Calculated properties

RPBE predicts that an O vacancy near the interface of a SiO2 layer on the polar faces of GaN (1.1 Å into the amorphous SiO2 from interface 2, the N face, (000-1), of GaN against SiO2, total charge 0, reaction: Si-Si + H2 → Si-H + H-Si) (remark: one path at one site in one model; not checked against measurements) has an IS energy referenced to the separated reactants, neutral site and gas-phase H2 of 0.20 eV, a transition-state energy relative to the isolated neutral site and gas-phase H2 of 2.75 eV and a ΔEFS vs. neutral site + H2(g) of 1.15 eV.
RPBE predicts that oxygen vacancy (V_O) close to the interface between amorphous La2O3 and amorphous SiO2 (5.9 Å into the amorphous SiO2 from interface 1, total charge 0, reaction: Si-Si + H2 → Si-H + H-Si) (remark: one path at one site in one model; not checked against measurements) has an IS energy referenced to the separated reactants, neutral site and gas-phase H2 of 0.09 eV, a transition-state energy relative to the isolated neutral site and gas-phase H2 of 2.14 eV and a ΔEFS vs. neutral site + H2(g) of -0.36 eV.